Computed values

Q: What does harmonic transition-state theory on optB88-vdW//rev-vdW-DF2 give for *CH2CH + *O → *C2H2 + *OH on Ru(10-15) (remark: the same calculation in rev-vdW-DF2 missed its lab check on barriers)?
A: The log10 of the forward rate constant in site⁻¹ s⁻¹ at 200 °C and unit coverages is -0.6, the log10 of the forward rate constant in site⁻¹ s⁻¹ at 300 °C and unit coverages is 1.8, the log10 of the forward rate constant in site⁻¹ s⁻¹ at 400 °C and unit coverages is 3.6 and the log10 of the reverse reaction rate per site in s⁻¹ at unit coverages and 300 °C is -0.4.

Q: What does harmonic transition-state theory on rev-vdW-DF2 give for the transfer of one hydrogen atom from HCOOH* to the surface, leaving HCOO*, on Mo(110) initially covered with 2.3 Cp rings/nm² (supercell area of 1.75 nm²) (remark: this method missed its lab check on clean surfaces' barriers)?
A: The log10 of the rate constant of the forward reaction in s⁻¹ at 200 °C is 9.3, the log10 of the rate constant of the forward reaction in s⁻¹ at 300 °C is 9.9, the log10 of the rate constant of the forward reaction in s⁻¹ at 400 °C is 10.3 and the log10 of the reverse reaction rate per site in s⁻¹ at unit coverages and 300 °C is -2.0.